Calculated properties

- OH-terminated α-cristobalite SiO2(101) with 4.9 OH nm⁻² as single silanols, reaction O-AlMe2* + Me2NNH2 → O-AlMe(NHNMe2)* + CH4 (co-reactant's ligand exchange; following O-H* + AlMe3 → O-AlMe2* + CH4; the grafted Al is bonded to one O and one OH of the surface), in-plane supercell area of 1.63 nm²: r2SCAN+rVV10 (remark: includes a rearrangement of the surface) zero-point correction to the adsorption energy before reaction 0.03 eV
- WSe2 (space group P63/mmc), 2H polytype, in tension along [10-10], other stresses relaxed: rev-vdW-DF2 true tensile stress (at 1% tensile strain) 1.75 GPa, true tensile stress (at 2.5% tensile strain) 4.18 GPa, true tensile stress (at 5% tensile strain) 7.75 GPa, true tensile stress (at 7.5% tensile strain) 10.8 GPa, true tensile stress (at 10% tensile strain) 13.4 GPa, true tensile stress (at 12.5% tensile strain) 15.7 GPa
- cubic rocksalt (B1) Al0.75Sc0.25N with zinc and silicon substituting 4.17% and 4.17% of the cations, respectively, stress-free, Al32Sc12Si2Zn2N48 SQS supercell, one configuration: DFT (r2SCAN) (remark: the same calculation in r2SCAN+rVV10 missed its lab check) energy relative to the wurtzite phase 247.4 meV per formula unit
- La2Si2O7 (amorphous), one H2 molecule, at one cell's bottleneck, in a ring of 2 La, 4 Si and 6 O atoms, centred 1.79 Å from the nearest atom of the undisturbed glass, closest contact H to O 2.05 Å: r2SCAN on r2SCAN+rVV10 geometries (remark: not checked against measurements; a learned potential made the glass; bonds of the glass change) barrier to permeation (highest point of the easiest path through the glass, relative to the free gas) 0.85 eV, barrier to diffusion (highest point of the easiest path through the glass, relative to the lowest site) 0.82 eV
- reaction Hf(CH3)2Cp2* → Hf(CH3)2(Cp)* + (Cp)* on Hf/N-terminated HfN(100): RPBE//rev-vdW-DF2 (remark: an adsorbed state has a lower form, perhaps behind a barrier; the saddle is mainly another motion than the bond's breaking; the reactant is unbound in this method, so this means little) activation barrier from the adsorbed reactant 1.67 eV
- the reaction BH2OC(CH3)(CHC(CH3)(O))* → acac* + BH2* on Rh(111), acac: acetylacetonate: harmonic transition-state theory on optB88-vdW//rev-vdW-DF2 (remark: the same calculation in rev-vdW-DF2 missed its lab check on barriers; a lower, chelated state may have been missed) log10 of the forward rate constant in s⁻¹ (200 °C) 7.4, log10 of the forward rate constant in s⁻¹ (300 °C) 8.3, log10 of the forward rate constant in s⁻¹ (400 °C) 9.0
- indium gallium oxide (amorphous, 1 In per 2 Ga), O atom (bonded to 1 In and 3 Ga at 1.86 to 2.27 Å), sample 4, generated by quenching, no defect introduced: HSE06 on r2SCAN geometries (remark: such values missed their lab check; a learned potential made the glass) quadrupole coupling C_Q of ¹⁷O 3.19 MHz
- isolated Ni atom adsorbed on the bare (10-10) facet of wurtzite ZnO: transition-state theory on PBEsol with r2SCAN+rVV10's prefactor (remark: the same calculation in r2SCAN+rVV10 missed its lab check on barriers; the adatom is metastable, as it's lower once it enters or rearranges the surface; assumes that the spin changes freely along the path) rate per path of hopping in the second easiest direction (25 °C) 3.4e-10 s⁻¹, rate per path of hopping in the second easiest direction (100 °C) 9.9e-06 s⁻¹, rate per path of hopping in the second easiest direction (250 °C) 1.2 s⁻¹, rate per path of hopping in the second easiest direction (400 °C) 810 s⁻¹